First-principles data

DFT (r2SCAN) predicts that monoclinic Ge5Ir3 [P21/c, no. 14] has a density of 11.84 g/cm³, an energy above competing phases of 10 meV/atom and a cohesive energy of 5.39 eV/atom.

DFT (r2SCAN) predicts that Ta4CoC2 [Cmcm] has a density of 14.49 g/cm³, an energy above competing phases of 45 meV/atom, a cohesive energy of 7.95 eV/atom and a states at Fermi level of 0.52 per eV per atom.

DFT (r2SCAN) predicts that rhombohedral Cr3Cu2Se8Ti [R-3m, no. 166] has a density of 5.64 g/cm³, an energy above competing phases of 2 meV/atom, a cohesive energy of 3.90 eV/atom and a states at Fermi level of 0.31 per eV per atom.

r2SCAN+rVV10 gives orthorhombic CsLi2P [Pmmn, no. 59] a density of 2.99 g/cm³, an energy above competing phases of -10 meV/atom and a cohesive energy of 2.56 eV/atom.

r2SCAN+rVV10 gives orthorhombic CdI4Li2 [Pnma, no. 62] a density of 4.60 g/cm³, an energy above competing phases of 18 meV/atom and a cohesive energy of 2.55 eV/atom.

vdW-DF-cx gives hexagonal Ga2Mg3Sr [P6/mmm, no. 191] a density of 3.44 g/cm³, an energy above competing phases of 78 meV/atom and a states at Fermi level of 0.43 per eV per atom.

r2SCAN+rVV10 predicts that monoclinic Ag3La2RbTe8 [Cm, no. 8] has a density of 6.14 g/cm³, an energy above competing phases of 93 meV/atom, a cohesive energy of 3.59 eV/atom and a states at Fermi level of 0.26 per eV per atom.

DFT-PBEsol predicts that PtGe2 [Pnnm] has a density of 10.80 g/cm³, an energy above competing phases of -11 meV/atom and a states at Fermi level of 0.34 per eV per atom.

DFT (r2SCAN) gives tetragonal Li3Mg4Ni [P4/mmm, no. 123] a density of 2.01 g/cm³, an energy above competing phases of 26 meV/atom, a cohesive energy of 2.08 eV/atom and a states at Fermi level of 0.44 per eV per atom.

DFT (r2SCAN) predicts that monoclinic AsP3Si2Zn2 [C2, no. 5] has a density of 3.77 g/cm³, an energy above competing phases of 4 meV/atom and a cohesive energy of 3.53 eV/atom.

r2SCAN+rVV10 gives Zr3ZnO [Cmcm] a density of 7.02 g/cm³, an energy above competing phases of -12 meV/atom, a cohesive energy of 5.86 eV/atom and a states at Fermi level of 0.63 per eV per atom.

r2SCAN+rVV10 predicts that CsZnScTe3 [Cmcm] has a density of 5.19 g/cm³, an energy above competing phases of -25 meV/atom and a cohesive energy of 3.56 eV/atom.

DFT-PBEsol predicts that cubic GeLi2Pd [F-43m, no. 216] has a density of 5.97 g/cm³, an energy above competing phases of -13 meV/atom and a states at Fermi level of 0.34 per eV per atom.

r2SCAN+rVV10 gives AgGaTeSe [I212121] a density of 5.86 g/cm³, an energy above competing phases of 15 meV/atom and a cohesive energy of 3.25 eV/atom.

DFT (r2SCAN) gives zinc-blende MgSe [F-43m] a density of 3.27 g/cm³, an energy above competing phases of 5 meV/atom and a cohesive energy of 3.59 eV/atom. Measurements on MgSe (phase not stated) find a density of 4.268 g/cm³ and a cohesive energy of 662 kJ/mol (heats of formation).

r2SCAN+rVV10 gives trigonal Ca3N [P-3m1, no. 164] a density of 2.02 g/cm³, an energy above competing phases of 35 meV/atom, a cohesive energy of 3.52 eV/atom and a states at Fermi level of 0.41 per eV per atom.

DFT (r2SCAN) predicts that Y4Ni3Ir [Pmm2] has a density of 7.33 g/cm³, an energy above competing phases of 17 meV/atom, a cohesive energy of 5.20 eV/atom and a states at Fermi level of 0.70 per eV per atom.

DFT (r2SCAN) predicts that orthorhombic O7Sn2Sr3 [Cmcm, no. 63] has a density of 5.97 g/cm³, an energy above competing phases of 1 meV/atom and a cohesive energy of 5.22 eV/atom.

DFT (r2SCAN) gives rhombohedral Nb3O [R-3c, no. 167] a density of 8.22 g/cm³, an energy above competing phases of 142 meV/atom, a cohesive energy of 6.50 eV/atom and a states at Fermi level of 0.62 per eV per atom.

r2SCAN+rVV10 gives hexagonal CFKO3Zn [P-6c2, no. 188] a density of 3.42 g/cm³, an energy above competing phases of -24 meV/atom and a cohesive energy of 4.86 eV/atom.

DFT (r2SCAN) predicts that trigonal Al2NOTi4 [P-3m1, no. 164] has a density of 4.42 g/cm³, an energy above competing phases of 38 meV/atom, a cohesive energy of 5.63 eV/atom and a states at Fermi level of 0.61 per eV per atom.

DFT (r2SCAN) predicts that LaMnN3 [C2/m] has a density of 5.52 g/cm³, an energy above competing phases of 80 meV/atom and a cohesive energy of 5.15 eV/atom.

DFT (r2SCAN) predicts that Nb3Mo3AlSn [R3] has a density of 8.75 g/cm³, an energy above competing phases of 32 meV/atom, a cohesive energy of 5.59 eV/atom and a states at Fermi level of 0.50 per eV per atom.

DFT (r2SCAN) predicts that orthorhombic AuPd2 [Immm, no. 71] has a density of 14.38 g/cm³, an energy above competing phases of 13 meV/atom, a cohesive energy of 3.94 eV/atom and a states at Fermi level of 1.10 per eV per atom.

DFT (r2SCAN) gives spinel CuRh2S4 [Fd-3m, no. 227] a density of 5.60 g/cm³, an energy above competing phases of -46 meV/atom, a cohesive energy of 4.38 eV/atom and a states at Fermi level of 0.75 per eV per atom. Experimentally, it has a density of 5.48 g/cm³ (cuprorhodisite).

DFT (r2SCAN) gives orthorhombic CsCuHfTe3 [Cmcm, no. 63] a density of 6.43 g/cm³, an energy above competing phases of -15 meV/atom and a cohesive energy of 3.89 eV/atom.

DFT (r2SCAN) predicts that AlO3Sc perovskite has a density of 4.30 g/cm³, an energy above competing phases of 14 meV/atom and a cohesive energy of 6.79 eV/atom. Measurements on it find a density of 4.28 g/cm³ (perovskite).

DFT (r2SCAN) gives CsCu3TiSe4 [P21/m] a density of 5.07 g/cm³, an energy above competing phases of -15 meV/atom and a cohesive energy of 3.90 eV/atom.

r2SCAN+rVV10 predicts that rhombohedral Bi4S2Se [R-3m, no. 166] has a density of 7.97 g/cm³, an energy above competing phases of 42 meV/atom, a cohesive energy of 3.00 eV/atom and a states at Fermi level of 0.11 per eV per atom.

DFT (r2SCAN) predicts that Hf4NiIr [F-43m] has a density of 14.44 g/cm³, an energy above competing phases of -15 meV/atom, a cohesive energy of 6.84 eV/atom and a states at Fermi level of 0.87 per eV per atom.

r2SCAN+U predicts that monoclinic Ba2Mo3O10 [C2/m, no. 12] has a density of 5.88 g/cm³ and an energy above competing phases of 90 meV/atom.

DFT (r2SCAN) gives LiIrAl2 [Fm-3m] a density of 7.79 g/cm³, an energy above competing phases of -29 meV/atom, a cohesive energy of 4.75 eV/atom and a states at Fermi level of 0.37 per eV per atom.